First-principles data

With r2SCAN, we obtain for CrMn₄Co₁₀Ga₅ (R3̄m, #166) a states at the Fermi level per eV per atom of its element (Cr 3d) of 1.14, a states at the Fermi level per eV per atom of its element (Mn 3d) of 0.44, a states at the Fermi level per eV per atom of its element (Co 3d) of 0.57, a states at the Fermi level per eV per atom of its element (Ga 4s) of 0.022 and a states at the Fermi level per eV per atom of its element (Ga 4p) of 0.14.
With r2SCAN, we obtain for YAg2In (P63/mmc) a states at the Fermi level per eV per atom of its element (Y 4d) of 1.15, a states at the Fermi level per eV per atom of its element (Ag 4d) of 0.070, a states at the Fermi level per eV per atom of its element (In 5s) of 0.025 and a states at the Fermi level per eV per atom of its element (In 5p) of 0.62.
Calculations on Mn₉Co₇ (Pm3̄m, #221) with r2SCAN yield a states at the Fermi level per eV per atom of its element (Mn 3d) of 0.46 and a states at the Fermi level per eV per atom of its element (Co 3d) of 0.60.
Calculations on K₃Fe₂Br₈ (P1̄, #2) with r2SCAN+U+rVV10 yield a states at the Fermi level per eV per atom of its element (Fe 3d) of 3.18 and a states at the Fermi level per eV per atom of its element (Br 4p) of 0.24.
Calculations on RhCu (Pmmn, #59) with r2SCAN yield a states at the Fermi level per eV per atom of its element (Rh 4d) of 1.56 and a states at the Fermi level per eV per atom of its element (Cu 3d) of 0.35.
With r2SCAN, we obtain for LaMgPt₂ (R3̄m, #166) a states at the Fermi level per eV per atom of its element (La 5d) of 0.49, a states at the Fermi level per eV per atom of its element (La 4f) of 0.050 and a states at the Fermi level per eV per atom of its element (Pt 5d) of 0.097.
With r2SCAN+rVV10, we obtain for Sr₂Sn₂AsP (P4mm, #99) a states at the Fermi level per eV per atom of its element (Sr 4d) of 0.11, a states at the Fermi level per eV per atom of its element (Sn 5s) of 0.045, a states at the Fermi level per eV per atom of its element (Sn 5p) of 0.35, a states at the Fermi level per eV per atom of its element (As 4s) of 0.003, a states at the Fermi level per eV per atom of its element (As 4p) of 0.32 and a states at the Fermi level per eV per atom of its element (P 3p) of 0.29.
Calculations on MgCu₆Al₆ (Immm, #71) with r2SCAN yield a states at the Fermi level per eV per atom of its element (Cu 3d) of 0.092 and a states at the Fermi level per eV per atom of its element (Al 3p) of 0.32.
With r2SCAN, we obtain for Sc₃Se₂ (Pnma, #62) a states at the Fermi level per eV per atom of its element (Sc 3d) of 0.55 and a states at the Fermi level per eV per atom of its element (Se 4p) of 0.036.
Calculations on Y₃RuGa (Fmmm, #69) with r2SCAN yield a states at the Fermi level per eV per atom of its element (Y 4d) of 0.53, a states at the Fermi level per eV per atom of its element (Ru 4d) of 0.24, a states at the Fermi level per eV per atom of its element (Ga 4s) of 0.021 and a states at the Fermi level per eV per atom of its element (Ga 4p) of 0.26.
Calculations on Ta₄NbB₆ (Cmmm, #65) with r2SCAN yield a states at the Fermi level per eV per atom of its element (Ta 5d) of 0.40, a states at the Fermi level per eV per atom of its element (Nb 4d) of 0.51 and a states at the Fermi level per eV per atom of its element (B 2p) of 0.061.
Calculations on ZrTaAl (Imma, #74) with r2SCAN yield a states at the Fermi level per eV per atom of its element (Zr 4d) of 1.43, a states at the Fermi level per eV per atom of its element (Ta 5d) of 0.91 and a states at the Fermi level per eV per atom of its element (Al 3p) of 0.17.